crystal	symmetry	case	functional	remark	result
amorphous indium gallium zinc oxide with an atomic ratio of In:Ga:Zn = 2:1:2	-	In atom (neighbours O at 2.01, 2.07, 2.08 and 2.09 Å; nearest metal Zn at 3.07 Å; 2.09 Å from the defect) at an O vacancy (charge +1; the missing O was bonded to 2 In and 1 Zn; nearest metals In at 2.0 Å, In at 2.1 Å, Zn at 2.3 Å, Zn at 2.9 Å and Ga at 3.6 Å)	HSE06 on r2SCAN geometries	not checked against measurements; a learned potential made the glass; it may ionize in a larger cell; this method's Ga and In couplings were 30 to 70% too small in two measured radicals; the isotropic part lacks core polarization; this form is never the stable one in HSE06	Fermi contact term for ¹¹⁵In 722 MHz; ¹¹⁵In HFCC (smallest-magnitude principal component) 691 MHz; second-strongest principal hyperfine coupling to the indium-115 nucleus 695 MHz; principal ¹¹⁵In hyperfine coupling constant of greatest magnitude 780 MHz
Mn in place of Ti at the (011) twin boundary in C54-phase TiSi2	-	3.53 solute atoms per nm², with a the shortest axis and c the longest	DFT-PBEsol	the solute's site lies off the boundary plane; the functionals differ on the solute's moment	magnetic moment of the Mn solute 0.02 μ_B
zinc-blende Ge0.5Si0.5	-	Ni_{Si} defect	DFT-HSE06	unreliable, as a larger cell changes the relaxation energy greatly; this method missed its lab check on levels	⟨ħω⟩ (e⁻ capture, initial q = 0) 28 meV
amorphous indium gallium zinc oxide with an atomic ratio of In:Ga:Zn = 4:2:3	-	In atom (neighbours O at 2.09, 2.09, 2.12, 2.17 and 2.20 Å; nearest metal In at 3.05 Å; 2.41 Å from the defect) at interstitial H (charge +1; as a hydroxyl; nearest metals Zn at 2.4 Å, In at 2.4 Å, In at 2.7 Å, In at 2.8 Å and In at 3.0 Å)	r2SCAN ΔSCF	not checked against measurements; a learned potential made the glass; without the cell's charged background, about 0.2 eV higher per unit of positive charge	XPS chemical shift ΔE_b of the In 3d level relative to its mean in the defect-free film -0.23 eV
Cu(C2H7O7P2)(H2O)4⁺ (aq)	-	octahedral, doublet, ligand bound by 1 alcohol OH and 1 phosphoryl O, protonated at coordinated alcohol O and phosphoryl O ×3; ligand, in any protonation state: 1-hydroxyethane-1,1-diphosphonate	B3LYP-D4/C-PCM with 12 explicit outer waters	a structure keeps a stray imaginary mode	average Cu–O(phosphoryl) bond length 1.993 angstrom; mean bond length from Cu to the ligand's alcohol OH 2.402 Å; mean bond length ⟨Cu–O_w⟩ 2.108 angstrom; n_HB donated to outer-shell waters 10; total number of HBs accepted from the outer solvating waters 6
Al3NiY3Ge2	P-62m	r2SCAN structure	LAK + Boltzmann transport with a constant mean free path	not checked against measurements	[ρ(B) − ρ(0)]/ρ(0) (orbital, B ⊥ J, mean of three axes, Bλ = 100 T nm) 2.0 %; [ρ(B) − ρ(0)]/ρ(0) (orbital, B ⊥ J, mean of three axes, Bλ = 1000 T nm) 48 %; orbital LMR at B × MFP = 100 T nm (mean of three axes) 0.93 %; orbital LMR at B × MFP = 1000 T nm (mean of three axes) 15 %
elemental silicon-I	-	Nb_{Si} defect, charge -1, 2 unpaired electrons	DFT-PBEsol	from a small supercell, whose images affect the defect strongly	diagonal element of the isotropic on-site force-constant matrix of Nb 13.1 eV/Å²
CF3C(O)CC(CF3)O_ads on copper (111)	-	-	rev-vdW-DF2	this method missed its lab check	reaction energy of formation from gaseous H2O, CH4, HF and H2 9.95 eV
bare Ru(0001) surface	-	(2,4-dimethylpentadienyl)(ethylcyclopentadienyl)ruthenium adsorbed on a full inhibitor layer of acetic acid (bound by AcOH → C2H3O2* + ½ H2; 7.6 per nm²), 1.57 nm² cell	optB88-vdW//r2SCAN+rVV10	not checked against measurements	adsorption energy for molecular (undissociated) adsorption, negative if favourable -0.64 eV
amorphous indium gallium zinc oxide with an atomic ratio of In:Ga:Zn = 1:3:6	-	Zn atom (bonded to 4 O; 3.94 Å from the defect) at interstitial H (charge +1; as a hydroxyl; nearest metals Ga at 2.4 Å, In at 2.6 Å, In at 2.6 Å, Zn at 2.7 Å and Zn at 2.9 Å)	LAK on r2SCAN geometries	such values missed their lab check; a learned potential made the glass	⁶⁷Zn quadrupole coupling constant (C_Q) 16.0 MHz
amorphous InZnO_x (In/Zn = 1/2)	-	O atom (neighbours Zn at 2.04 Å (which has 4 O), Zn at 2.08 Å (4 O), In at 2.19 Å (4 O), In at 2.20 Å (6 O); 2.49 Å from the defect) at an O vacancy (charge +2; the missing O was bonded to 4 In; nearest metals In at 2.4 Å, In at 2.4 Å, In at 2.5 Å, In at 2.7 Å and Zn at 3.0 Å)	DFT-r2SCAN	not checked against measurements; a learned potential made the glass; the structure isn't a minimum in HSE06; without the cell's charged background, about 0.2 eV higher per unit of positive charge; with the core hole its sign may differ	O 1s BE shift (initial state only) vs. mean O BE of the defect-free film 0.40 eV; initial-state ΔBE(O 1s) vs. the same atom without the defect 0.36 eV
interstitial H near the interface of Si3N4 on the polar faces of Al0.25Ga0.75N	-	5.4 Å into the amorphous Si3N4 from interface 2, the N face, (000-1), of Al0.25Ga0.75N against Si3N4, bonded to 1 N at charge +1, bonded to 1 Si at charge -1	HISS	one site in one model; includes a wider rearrangement of the stack; not converged with the cell's size; the same calculation in HSE06 missed its lab check	effective correlation energy U_eff at charge state 0 -2.29 eV
terbium-doped Hf0.5Zr0.5O2 in the polar Pca2_1 phase, Tb on 12.5% of cation sites with compensating V_O on 3.12% of O sites	-	stress-free, one quasi-random Hf14Zr14Tb4O62 cell	r2SCAN+rVV10	-	crystal volume per cation-sublattice site 34.33 Å³; mean polar off-site displacement of the anion sublattice from fluorite 0.238 angstrom
Pb3Zr5Si	P6_3/mcm	r2SCAN structure	HSE06 + Boltzmann transport with a constant mean free path	the same calculation in r2SCAN missed its lab check; the mean Hall coefficient's sign depends on the scattering that is assumed	ordinary R_H at 295 K (H ∥ a, low-field limit, negative if electron-like) 0.434 ×10⁻¹⁰ m³/C; low-field ordinary Hall coefficient R_H at 295 K for B ∥ c 1.29 ×10⁻¹⁰ m³/C; orientationally averaged weak-field ordinary Hall coefficient at 295 K 0.718 ×10⁻¹⁰ m³/C
monoclinic hafnium(IV) oxide	P2_1/c	Mo_{Hf} defect, in its lowest form at each charge	DFT-HSE06	not checked against measurements	relaxation volume of the defect with charge 0 -3.1 Å³
wurtzite AlN	P63mc	interstitial C, net spin 1 μB at charge -1 and 0 μB at charge -2, in a metastable form at charge -2	DFT-r2SCAN	such values missed their lab check	relaxation energy in charge state -1, from the equilibrium geometry of charge state -2 0.96 eV; Huang–Rhys factor S for relaxation in charge state -1 from the geometry of charge state -2 26; 1D effective phonon energy ħΩ, charge -1, -1/-2 CCD 32 meV; relaxation energy in charge state -2, from the equilibrium geometry of charge state -1 1.04 eV; Huang–Rhys factor S for relaxation in charge state -2 from the geometry of charge state -1 17; 1D effective phonon energy ħΩ, charge -2, -1/-2 CCD 57 meV